Calculations on Ba2LaO3F (P4/nmm, tetragonal) with SevenNet-l3i5+D3(BJ) (machine-learned potential) yield an E_form of -3.1 eV/atom.
With DFT-LDA, we obtain for Ca2HgZn3O6 (P3m1, trigonal) an E_form of -1.9 eV/atom.
With mBEEF, we obtain for Th2As2Se (P-3m1, trigonal) an E_form of -1.3 eV/atom.
Calculations on ordered Mg0.5Hg0.5Se (R3m, rhombohedral) with r2SCAN meta-GGA yield an E_form of -0.8 eV/atom.
With DFT (PBEsol), we obtain for Zr2HfGa5 (I4mm, tetragonal) an E_form of -0.5 eV/atom.
With PET-MAD-S 1.6 (machine-learned potential), we obtain for Ga5N4P (Imm2, orthorhombic) an E_form of -0.5 eV/atom.
Calculations on CaTaNO2 (P4mm, tetragonal) with WC yield an E_form of -2.4 eV/atom.
With DFT-LDA, we obtain for Hf2ZrSnSe8 (P3m1) (remark: doubtful: it includes the strain energy of another functional's geometry) an E_form of -1.1 eV/atom.
With optB88-vdW, we obtain for SnPbC3Si3 (Pm, monoclinic) an E_form of 0.5 eV/atom.
Calculations on CsRbSnBrCl3I2 (C2, monoclinic) with SevenNet-0 (machine-learned potential) yield an E_form of -1.4 eV/atom.
With r2SCAN+D4, we obtain for Au2GaAlO4 (P-6m2, hexagonal) an E_form of -1.7 eV/atom.
Calculations on D019 WIr3 (P63/mmc, hexagonal) with LAK (remark: doubtful: it includes the strain energy of another functional's geometry) yield an E_form of -0.4 eV/atom.
With MACE-MPA-0 (machine-learned potential), we obtain for SrZn2Ag3 (P6/mmm, hexagonal) an E_form of -0.2 eV/atom.
Calculations on ScHf3N2S2 (P3m1, trigonal) with SevenNet-0 (machine-learned potential) yield an E_form of -1.7 eV/atom.
Calculations on ordered MgS0.25Te0.75 (R3m, rhombohedral) with HSE06 hybrid DFT yield an E_form of -1.1 eV/atom.
Calculations on HgSnAs2 (I-42d, tetragonal) with optB86b-vdW (remark: doubtful: it includes the strain energy of another functional's geometry) yield an E_form of 0.0 eV/atom.
With PET-OMat-S (machine-learned potential), we obtain for TiPdTe4 (P-3m1, trigonal) an E_form of -0.5 eV/atom.
With DFT (PBEsol), we obtain for Sn2SiGe2 (Cm) an E_form of 0.1 eV/atom.
Calculations on Si3Ge2Sn (I-4m2, tetragonal) with DFT-LDA yield an E_form of 0.1 eV/atom.
With HSE06 hybrid DFT, we obtain for Lu2Pd2PBiO2 (P4mm) an E_form of -1.9 eV/atom.
Calculations on TlSbS3 (Cmc21, orthorhombic) with optB86b-vdW yield an E_form of -0.3 eV/atom.
With HSE06 hybrid DFT, we obtain for W3Pd (Pm-3n) (remark: doubtful: it includes the strain energy of another functional's geometry) an E_form of 0.3 eV/atom.
With MACE-MPA-0 (machine-learned potential), we obtain for Ga2AsSb (I-42d) an E_form of -0.2 eV/atom.
With HSE06 hybrid DFT, we obtain for HfAu5Al4 (P4/mmm) an E_form of -0.3 eV/atom.
Calculations on La3YO (Pm-3m) with HSE06 hybrid DFT yield an E_form of -1.2 eV/atom.
Calculations on ZnSnS3 (R-3, rhombohedral) with DFT-LDA (remark: doubtful: it includes the strain energy of another functional's geometry) yield an E_form of -0.6 eV/atom.
Calculations on Cd3HgS3Te (R3m, rhombohedral) with DFT (PBEsol) yield an E_form of -0.4 eV/atom.
Calculations on Au3In (P63/mmc, hexagonal) with MS-PBEl (remark: doubtful: it includes the strain energy of another functional's geometry) yield an E_form of -0.1 eV/atom.
With r2SCAN+D3(BJ), we obtain for Li2SnI6 (R-3) an E_form of -1.1 eV/atom.
Calculations on NbW3S8 (R-3m) with r2SCAN+D3(BJ) yield an E_form of -0.8 eV/atom.
With TM, we obtain for Cu3TaSeS2Te (Cm, monoclinic) an E_form of -0.5 eV/atom.
Calculations on Sr2Zn2OSe2F2 (I4/mmm, tetragonal) with DFT-LDA (remark: doubtful: it includes the strain energy of another functional's geometry) yield an E_form of -2.3 eV/atom.